compound; symmetry; system; method; remark; result; experiment
ordered NbW₀.₅Mo₀.₅S₄; Cm; 2D form, 1 layer; optB88-vdW; -; calculated bandgap energy 0.00 eV; -
BiAsSeTe₂; R3m; -; MACE-MPA-0+D3(BJ) (machine-learned potential); -; V/N 28.8 A^3/atom; -
InAlN2; Cm; -; PBE; -; conduction-band effective mass 0.17 m_0; -
ordered HfTa₀.₅Nb₀.₅C₂; P2/m; -; PBE; -; N(E) within ~0.4 eV of E_F 0.288 states/eV per atom; -
alpha-PbF₂; -; -; r²SCAN; -; calculated bandgap energy 4.74 eV; PbF2 (phase not stated): band gap = 5.8 eV (300 K)
ordered Ta₀.₅Nb₀.₅As₀.₅P₀.₅; Imm2; (100)-oriented surface, 10.1 Å film; PBEsol; -; surface energy per unit area 2.67 J m-2; -
SnSi₅C₆; P3m1; substitutional Sb impurity at the Sn site (Sb_Sn), 1 in 4; SCAN; doubtful: it includes the strain energy of another functional's geometry; substitution energy E_sub 1.63 eV; -
YSc₂GaN₄; I4̄m2; -; PET-OMAD-S (machine-learned potential); -; V/N 11.7 A^3/atom; -
ScSi₂TaO₈; I4̄m2; -; SevenNet-0 (machine-learned potential); -; E_f -2.96 eV per atom; -
In2GaSbAs2; P3m1; (11-20) surface, 6.6 Å film; PBE+D3(BJ); -; EA 4.39 eV; -
ordered PdGe₀.₅Si₀.₅; Pmc2₁; (010)-oriented surface, 18.8 Å film; PBE; -; surface energy per unit area 1.43 J m-2; -
NbTiO₄; I4̄m2; (100)-oriented surface, 7.9 Å film; PBE; -; "⟨d_NN⟩ 1.886 Å; film thickness t from the outermost nuclear positions 6.252 Å; minimum interatomic distance 1.807 Å"; -